HfO2 [Pca21], Mg on Hf's site, in its lowest form at each charge by r²SCAN (remark: not checked against measurements) -> relaxation volume in charge state -2 with the Fermi level at the valence band maximum 2.4 Å^3, relaxation volume ΔV_rel of the -2 charge state, Fermi energy at the conduction band edge -1.1 Å^3, sensitivity of the defect formation energy to biaxial tensile strain in the (001) plane, charge state -2, electron chemical potential at the VBM -20 meV/%, formation energy strain slope, uniaxial tension ∥ [100], q = -2, EF − E_VBM = 0 28 meV/%
α-Al2O3 [R-3c], interstitial Ga, in the lowest form on its migration path by PBEsol (remark: a rival form or path lies close; not checked against measurements) -> relaxation volume in charge state +3 with the Fermi level at the valence band maximum 15.8 Å^3, relaxation volume ΔV_rel of the +3 charge state, Fermi energy at the conduction band edge 40.4 Å^3
wurtzite GaN, N–N defect pair (N_i–N_i), energetically preferred configuration in each charge state by HSE06 (remark: not checked against measurements) -> relaxation volume in charge state 0 19.3 Å^3, biaxial strain coefficient of the formation energy, (001) plane, tensile strain positive, charge state q = 0 -325 meV/%, minimum ∂E_form/∂ε over orientations, uniaxial tension along [100] with lateral relaxation, charge state 0 -176 meV/%, strain sensitivity of the defect formation energy under [100] uniaxial tensile stress, signed maximum over orientations (q = 0) -15 meV/%
4H-SiC, vacancy–B defect pair (VC–BSi), energetically preferred configuration in each charge state by r²SCAN (remark: not checked against measurements) -> relaxation volume in charge state +1 with the Fermi level at the valence band maximum -6.3 Å^3, relaxation volume ΔV_rel of the +1 charge state, Fermi energy at the conduction band edge -5.9 Å^3, sensitivity of the defect formation energy to biaxial tensile strain in the (001) plane, charge state +1, electron chemical potential at the VBM 269 meV/%, formation energy strain slope, uniaxial tension ∥ [100], q = +1, EF − E_VBM = 0 107 meV/%
diamond cubic Si, substitutional Mn (MnSi), energetically preferred configuration in each charge state by r²SCAN -> relaxation volume in charge state -1 with the Fermi level at the valence band maximum 3.6 Å^3, relaxation volume ΔV_rel of the -1 charge state, Fermi energy at the conduction band edge 6.4 Å^3, lowest (most negative or least positive) strain derivative of the formation energy among defect orientations, (001) biaxial tension, charge state -1, Fermi level at the valence band maximum -109 meV/%, maximum dE_f/dε over defect orientations for biaxial tensile strain in the (001) plane, q = -1, EF at the VBM 13 meV/%, minimum ∂E_form/∂ε over orientations, uniaxial tension along [110] with lateral relaxation, charge state -1, Fermi level at Ev -51 meV/%, max. dE_f/dε over orientations (uniaxial stress ∥ [110], tensile ε > 0, q = -1, EF = E_VBM) 6 meV/%
MgO [Fm-3m], substitutional B impurity at the Mg site (BMg), energetically preferred configuration in each charge state by r²SCAN (remark: not checked against measurements) -> relaxation volume in charge state 0 2.4 Å^3
InGaZnO4 [P2/m], S interstitial (S_i), cation-ordered cell, lowest-energy image of the migration path by HSE06 (remark: a rival form or path lies close; not checked against measurements) -> relaxation volume in charge state 0 22.0 Å^3
c-In2O3, H–vacancy defect pair (H_i–V_O), energetically preferred configuration in each charge state by r²SCAN (remark: the pair may not be bound; not checked against measurements) -> relaxation volume in charge state +3 with the Fermi level at the valence band maximum 9.7 Å^3, relaxation volume ΔV_rel of the +3 charge state, Fermi energy at the conduction band edge 25.9 Å^3, lowest (most negative or least positive) strain derivative of the formation energy among defect orientations, (001) biaxial tension, charge state +3, Fermi level at the valence band maximum -114 meV/%, maximum dE_f/dε over defect orientations for biaxial tensile strain in the (001) plane, q = +3, EF at the VBM -81 meV/%, minimum ∂E_form/∂ε over orientations, uniaxial tension along [110] with lateral relaxation, charge state +3, Fermi level at Ev -57 meV/%, max. dE_f/dε over orientations (uniaxial stress ∥ [110], tensile ε > 0, q = +3, EF = E_VBM) -16 meV/%
monoclinic ZrO2 [P21/c], C on O's site next to C on O's site, in its lowest form at each charge by HSE06 (remark: not checked against measurements) -> relaxation volume in charge state +2 with the Fermi level at the valence band maximum 3.8 Å^3, relaxation volume ΔV_rel of the +2 charge state, Fermi energy at the conduction band edge 2.7 Å^3, sensitivity of the defect formation energy to biaxial tensile strain in the (001) plane, charge state +2, electron chemical potential at the VBM -57 meV/%, formation energy strain slope, uniaxial tension ∥ [100], q = +2, EF − E_VBM = 0 -8 meV/%
C [Fd-3m], Mg–B defect pair (MgC–BC), energetically preferred configuration in each charge state by HSE06 -> relaxation volume in charge state 0 10.8 Å^3, min. slope of formation energy vs. (001) biaxial tensile strain across orientational variants of the defect, charge 0 -604 meV/%, maximum dE_f/dε over defect orientations for biaxial tensile strain in the (001) plane, charge state 0 -533 meV/%, minimum ∂E_form/∂ε over orientations, uniaxial tension along [110] with lateral relaxation, charge state 0 -348 meV/%, strain sensitivity of the defect formation energy under [110] uniaxial tensile stress, signed maximum over orientations (q = 0) -251 meV/%